{"formula": "AlPd₃", "sg": "I4/mcm, tetragonal", "xc": "DFT-HSE06", "formation energy from the elements [eV/atom]": -0.80}
{"formula": "CsSnH", "sg": "Ama2", "case": "+2.25% shear strain between [010] and [100]", "xc": "GW (G0W0 from r2SCAN)", "calculated electronic band gap [eV]": 1.47}